Calculated properties

- rhombohedral Sb2Te3 (R-3m), Re on Sb's site: r2SCAN+rVV10 with HSE06 band edges (remark: an unsure finite-size correction; a lower state may be missing; a charge may not be stable; this method missed its lab check on levels) zero-phonon transition energy for hole capture by the q = 0 defect 0.27 eV, relaxation energy for hole capture in charge state 0 0.06 eV, spectral width of the emission at T = 300 K (h⁺ capture, initial q = 0) 0.14 eV
- IGZO (ZnInGaO$_4$) (R3m), La$_\text{In}$, ordered cell, neutral defect: PBEsol (partly with r2SCAN force constants) + T-matrix (remark: not checked against measurements; the real, disordered material conducts heat much less well) lowest frequency of resonant phonon scattering, identified from phase shifts, sharp or broad 1.8 THz
- clean Rh(111), gain peak (mostly the symmetric C-H stretch of CH3 bonded to Al) in the infrared difference spectrum (after less before, reacting groups only, field normal to the surface, 20 cm-1 line width) of the step AlMe3 → AlMe2* + Me*, lateral cell size 1.0 nm²: r2SCAN+rVV10 (remark: such values missed their lab check in r2SCAN+rVV10; the product may have lower forms) harmonic normal-mode frequency 3005 cm⁻¹
- bare m-ZrO$_2$($\bar{1}$11) surface, S atom (in ClOS; bonded to O and Cl, and to O of the surface) of reacted SOCl2 (split into ClOS (on O and Zr) and Cl (on Zr)), adsorption density 0.75 nm⁻²: r2SCAN on r2SCAN+rVV10 geometries (remark: other products may be lower) ground-state QTAIM charge of S 2.24 e
- amorphous ternary oxide containing indium and zinc in a mole ratio of 5 to 1, O atom (bonded to 4 In; 3.34 Å from the defect) at an O vacancy with one H 2.3 Å away (charge -1; as H on metal; the missing O was bonded to 1 In and 2 Zn; the metals nearest to the vacant site are Zn at 1.5 Å, Zn at 1.6 Å, In at 1.8 Å, In at 3.0 Å and In at 3.7 Å): HSE06 on r2SCAN geometries (remark: such values missed their lab check; a learned potential made the glass; it may ionize in a larger cell; metals trap two of the electrons, and in HSE06 such forms are almost never as stable as charge +1) ¹⁷O quadrupolar coupling constant C_Q 2.24 MHz
- HfO2 (Pca21), Al on Hf's site next to F on O's site, charge +1, spin 1/2, on the O site with 3 Hf at a mean 2.10 Å, about C1 symmetry, nucleus: O with 1 Al at 1.89 Å and 2 Hf at 2.30 to 2.55 Å, with the most spin: DD-PBE0 on HSE06 geometries (remark: a lower, rearranged state exists; the electron may be partly the host's own) isotropic hyperfine parameter a for ¹⁷O -48.4 MHz, electron–nuclear dipolar coupling constant T for ¹⁷O (A∥ = A$_{iso}$ + 2T) -103 MHz, ¹⁷O quadrupolar coupling constant C$_Q$ -10.4 MHz, site spin magnetisation (Voronoi-cell integration) 0.661 electrons
- columbium carbide (NbC) (Fm$\bar{3}$m), B interstitial migration: PBEsol on rescaled r2SCAN geometries (remark: not checked against measurements) E$_m$ (3D diffusion, without ZPE) 1.49 eV, 3D diffusion barrier with r2SCAN zero-point correction 1.48 eV
- reaction NiCp2* → Ni(Cp)* + (Cp)* on Ni/Si-terminated NiSi(010) (axes b < a < c): RPBE//rev-vdW-DF2 (remark: the path may rise further; may include a sideways shift of the top layer, which this method favours; only an estimate, as no saddle converged) E$_{TS}$ − E$_{IS}$, with the adsorbed reactant as initial state 1.58 eV, transition-state energy referenced to the vapour-phase reactant 0.68 eV
- NH$_3$ on Ru(0001) with 1.9 Me-amd nm⁻² preadsorbed, 1.59 nm² cell, Me-amd: N,N'-dimethylacetamidinate: optB88-vdW//rev-vdW-DF2 (remark: the same calculation in rev-vdW-DF2 missed its lab check on clean surfaces) chemisorption or physisorption energy (negative if bound) -0.96 eV
- polar orthorhombic (Pca21) HfO2 with Y on 3.12% of the cation sites and H on 1.56% of the anion sites, stress-free, one quasi-random Hf31YO63H cell, uniform polarization reversal with the polar and spacer layers swapping roles: r2SCAN+rVV10 (remark: another path to the same state is lower) volume per cation site at the transition state 35.32 Å³, computed band gap (at the transition state) 5.26 eV
- gallium monoarsenide (GaAs) (F$\bar{4}$3m), As-site P in the core of the 90° As-core Shockley partial, Burgers vector 1/6⟨112⟩, line along ⟨110⟩, glide plane (111), core structure: glide set, with the double-period reconstruction, one defect per 16.0 Å of line: HSE06 on r2SCAN geometries (remark: the same calculation in r2SCAN missed its lab check in Si) segregation energy to the dislocation with E$_F$ at VBM + 0.25 eV, sign chosen so that positive means attraction 0.15 eV, segregation energy to the dislocation with E$_F$ at VBM + 1.11 eV, sign chosen so that positive means attraction 0.60 eV
- diamond-cubic germanium, In$_\text{Ge}$-In$_\text{Ge}$ associate, at the measured lattice, charge 0, atom: Ge with 3 Ge at 2.43 to 2.46 Å and 1 In at 2.54 Å, 2.5 Å from the defect: HSE06 ΔSCF on r2SCAN geometries (remark: such values missed their lab check; one k-point can split like atoms by about 0.3 eV) ΔE$_B$(Ge 2p) relative to the perfect crystal -0.34 eV
- amorphous ternary oxide containing indium and gallium in a mole ratio of 1 to 5, Ga atom (neighbours O at 1.85, 1.87, 1.91, 1.97 and 2.09 Å; nearest metal Ga at 2.87 Å), defect-free quenched configuration #3: r2SCAN ΔSCF (remark: not checked against measurements; a learned potential made the glass) XPS chemical shift ΔE$_b$ of the Ga 2p level relative to its mean in the defect-free film -0.09 eV
- (0001)-oriented β-Si$_3$N$_4$ covered by OH and NH species at respective areal densities of 6.0 and 6.0 per nm², etch step (*N)2Si(OH)2 + H2O(g) → (*N)Si(OH)3 + *NH (H2O breaking the Si-N back bond; once the site has reacted with 1 H2O; the site also has a dative bond to *NH2), periodic slab with a lateral area of 1.50 nm²: HSE06-D3(BJ)//r2SCAN+rVV10 with a CCSD(T) cluster correction (remark: r2SCAN+rVV10 missed its lab check on barriers; a higher saddle may lie on the way; includes the relief of any strain from the step before; other bonds change too; the surface is metastable, as it has a lower form) E$_a$,rev 2.21 eV
- Nb-O bond breaking by acid hydrolysis (H₃O⁺, aqueous) in the NbO(OH)₂-ONbO(OH)₂ cluster model of Nb₂O₅, hydrolysis reaction, 3 additional explicit waters, etchant concentration 1 mol/L: PBE0-D3(BJ)/SMD//B3LYP-D4 (remark: this method missed its lab check; the metal has fewer neighbors than in many solids, so may react far more easily than its film; the metal may hold too few waters; ωB97M-V's barriers on metals are below measured ones; forms with a further bridge, which can be much lower, were left out) ΔG‡(25 °C, largest rise from reactants or any earlier minimum) 25.0 kJ/mol, log10 of the Eyring rate constant per bond (s⁻¹) at 25 °C and 1 M etchant 8.4
- protolytic equilibrium [Ge(H$_2$PO$_4$)$_2$(OH)$_2$(H$_2$O)] ⇌ [Ge(H$_2$PO$_4$)$_2$(OH)$_3$]⁻ + H⁺ in aqueous medium, ligand, in any protonation state: phosphate: PBE0-D3(BJ)/SMD//B3LYP-D4 with no outer waters and a literature proton hydration energy (remark: the same calculation in ωB97M-V/SMD missed its lab check; the method's mean absolute error on like measurements is 4.1 log units) acid dissociation exponent at 25 °C -1.9
- gas-phase ligand exchange between Sn(N(CH$_3$)$_2$)4 and SiH$_4$ yielding Sn(N(CH$_3$)$_2$)3(SiH$_3$) and HN(CH$_3$)$_2$: ωB97X-D3(BJ) entropy change from separated reactants to the transition state on the singlet potential energy surface at 298 K and 1 bar -126.6 J/(mol K), ΔZPVE from the separated reactants to the singlet TS 3.3 kJ/mol
- perovskite KNbO3, (111) film at +2% biaxial strain, space group Cm, pseudocubic axes a ≤ b ≤ c, single domain at 0 K and fixed strain: DFT-LDA (remark: the same calculation in r2SCAN+rVV10 missed its lab check; the cell is polar, so this may be a frozen ferroelectric's response) minimum principal static relative permittivity 33.3, middle eigenvalue of ε$_{static}$ 48.5, ε$_{static}$ (largest eigenvalue) 63.0
- gas-phase formation of NbCl$_3$F$_2$ and HF from NbCl$_2$F$_3$ and HCl by protonolysis: ωB97M-V//ωB97X-D3(BJ) κ$_{Eckart}$ (highest TS, 100 °C) 1, κ$_{Eckart}$ (highest TS, 200 °C) 1, κ$_{Eckart}$ (highest TS, 300 °C) 1, κ$_{Eckart}$ (highest TS, 400 °C) 0.99
- wurtzite zinc monoxide (P6$_3$mc), C$_\text{O}$, μ$_{tot}$(q = +1) = 3 μB, μ$_{tot}$(q = 0) = 2 μB: HISS (remark: one charge is never the lowest (negative U); such values missed their lab check) vertical optical emission energy, conduction band to defect, charge +1 before capture 0.56 eV, vertical optical ionization energy, electron to the conduction band, initial charge state 0 2.49 eV, vertical emission energy for recombination of a valence band hole with the defect in charge state 0 0.97 eV, vertical photoionisation energy for hole release from charge state +1 2.90 eV
- amorphous ternary oxide containing indium and gallium in a mole ratio of 2 to 1, Ga atom (bonded to 5 O; 2.54 Å from the defect) at interstitial H (charge -1; as a hydroxyl; nearest metals Ga at 2.5 Å, In at 2.6 Å, In at 2.7 Å, Ga at 2.8 Å and In at 3.5 Å): r2SCAN meta-GGA (remark: not checked against measurements; a learned potential made the glass; it may ionize in a larger cell; metals trap two of the electrons, and in HSE06 such forms are almost never as stable as charge +1; without the cell's charged background, about 0.2 eV higher per unit of positive charge; with the core hole its sign may differ) initial-state gallium 1s core-electron binding energy minus its mean value in the film without defects -0.41 eV, change in the atom's initial-state Ga 1s binding energy on introducing the defect -0.21 eV
- amorphous Ga$_2$O$_3$ (a-Ga$_2$O$_3$), Ga atom (bonded to 4 O; 3.32 Å from the defect) at an O vacancy with one H 2.3 Å away (charge -1; as H on metal; the missing O was bonded to 3 Ga; the metals nearest to the vacant site are Ga at 1.0 Å, Ga at 1.7 Å, Ga at 3.0 Å, Ga at 3.5 Å and Ga at 3.6 Å): LAK on r2SCAN geometries (remark: such values missed their lab check; a learned potential made the glass; metals trap two of the electrons; includes a lasting rearrangement of the glass) ⁷¹Ga QCC (C_Q) 11.4 MHz
- Bi on Ta's site in amorphous TaC, mean over sites: PBEsol on r2SCAN geometries (remark: not checked against measurements; a learned potential made the glass; some hops don't start from their lowest state; some hops differ from the host atom's; sites were chosen for an easy hop of the host's atom) solute–vacancy binding energy for an adjacent Ta vacancy (positive = attraction) 0.97 eV
- amorphous indium gallium zinc oxide with an atomic ratio of In:Ga:Zn = 10:1:1, non-defective: r2SCAN with semicore states (remark: such values missed their lab check; a learned potential made the glass) maximum mean magnitude of the ⁶⁷Zn nuclear quadrupole coupling constant C_Q over 7 quenched samples 28.2 MHz, 1σ scatter of the mean absolute C_Q = e²qQ/h of ⁶⁷Zn over 7 quenched samples 4.4 MHz, gallium-71 mean absolute C_Q (average of 7 quenched samples) 15.9 MHz, gallium-71 mean absolute C_Q (min of 7 quenched samples) 12.9 MHz, mean size of the quadrupole coupling C_Q of ⁷¹Ga, highest of 7 quenched samples 18.3 MHz, 1σ of the mean absolute ⁷¹Ga C_Q over 7 quenched samples 2.2 MHz
- amorphous indium gallium zinc oxide with an atomic ratio of In:Ga:Zn = 1:4:1, O atom (bonded to 2 Ga and 1 Zn; 3.43 Å from the defect) at interstitial H (charge -1; as H on metal; nearest metals Zn at 1.7 Å, In at 1.8 Å, Ga at 2.8 Å, Ga at 2.9 Å and Ga at 3.4 Å): r2SCAN meta-GGA (remark: not checked against measurements; a learned potential made the glass; usually not the lowest form at this charge; without the cell's charged background, about 0.2 eV higher per unit of positive charge; with the core hole its sign may differ) initial-state oxygen 1s core-electron binding energy minus its mean value in the film without defects 0.03 eV, change in the atom's initial-state O 1s binding energy on introducing the defect -0.45 eV
- alpha-aluminum(III) oxide (R$\bar{3}$c), Ta$_\text{i}$, charge +2, spin 1/2, about Ci symmetry, nucleus: Al with 6 O at 1.82 to 2.02 Å, 3.71 Å from the atom with the most spin, mean of 4 alike: PBEsol on HSE06 geometries (remark: this charge is never the stable one; the isotropic part lacks core polarization) ²⁷Al isotropic hyperfine coupling constant 12.0 MHz, ²⁷Al dipolar hyperfine coupling b (A$_∥$ = a$_{iso}$ + 2b) 0.82 MHz
- nitrogen vacancy near the Al$_2$SiO$_5$/GaN(0001) interface, 6.2 Å into the GaN from interface 2 (N-face (000$\bar{1}$) GaN against Al$_2$SiO$_5$), site bonded to 4 Ga: HSE06 hybrid DFT (remark: one site in one model; this method missed its lab check) isotropic 69Ga hyperfine splitting constant of the atom bearing the most spin density, in the 0 charge state 864.1 MHz
- monoclinic HfO$_2$(001) sandwiched between TaN(001) electrodes, Ta atom (bonded to 5 N at 1.97 to 2.53 Å; 2.0 Å from the defect's centre; in the electrode's outer plane) at an O vacancy (2.0 Å into the monoclinic HfO2(001) from the electrode's outer plane) in a stack: r2SCAN ΔSCF (remark: atoms' shifts narrowly missed their lab check; one small model of the interface; the stack has a lower, rebuilt form; atoms move off their sites) Ta 4f core-level shift relative to the free TaF$_5$ molecule (solid BE from E$_F$, molecular BE from E$_{vac}$) -11.60 eV, Ta 4f BE shift vs. the mean BE inside the defect-free electrode 0.34 eV
- reaction of H$_3$O⁺(aq) with the SiO$_2$ model cluster Si(OSiH$_3$)(OH)$_2$-OSiH$_3$ that hydrolyzes the Si–O bond, microsolvated by 2 extra waters, 1 mol/L etchant, associative route: B3LYP-D4/C-PCM (remark: this method missed its lab check; probably too high, as the hydronium must stay beside the bond) Gibbs free energy rise ΔG (25 °C, between the two barrier-defining points of ωB97M-V) 91.8 kJ/mol
- isolated slab with 8 metal-atom layers built from bulk P21/c Hf$_{0.5}$Zr$_{0.5}$O$_2$ in the (110) orientation, Hf/Zr alternating plane by plane, after adsorption of 3 NH$_3$ per side per 38 Å² cell: r2SCAN+rVV10 (remark: not checked against measurements; some molecules are loosely bound and turn easily; sensitive to the arrangement of H) cation layer 7 effective coordination number (layers numbered from the higher-vacuum-level side) 6.8, cation layer 8 effective coordination number (layers numbered from the higher-vacuum-level side) 6.3
- amorphous indium gallium zinc oxide with an atomic ratio of In:Ga:Zn = 5:1:6, Zn atom (bonded to 4 O; 2.68 Å from the defect) at an O vacancy with one H 2.1 Å away (charge -1; as H on metal; the missing O was bonded to 2 In and 2 Zn; the metals nearest to the vacant site are In at 1.4 Å, Zn at 2.2 Å, Zn at 2.6 Å, Zn at 2.7 Å and In at 2.7 Å): r2SCAN meta-GGA (remark: not checked against measurements; a learned potential made the glass; the structure isn't a minimum in HSE06; it may ionize in a larger cell; metals trap two of the electrons, and in HSE06 such forms are almost never as stable as charge +1; without the cell's charged background, about 0.2 eV higher per unit of positive charge; with the core hole its sign may differ) initial-state zinc 1s core-electron binding energy minus its mean value in the film without defects 0.01 eV, change in the atom's initial-state Zn 1s binding energy on introducing the defect 0.16 eV
- O-site N near the boundary between SiO$_2$ and polar-face 4H-SiC, a-SiO$_2$, 0.9 Å from interface 1 with the Si-terminated (0001) face of 4H-SiC, 2-Si-bonded site: TASK (remark: one site in one model; its rebonding leaves an atom further out short of a bond; not converged with the cell's size; the same calculation in HSE06 missed its lab check) defect effective U parameter centered on charge state +1 -0.19 eV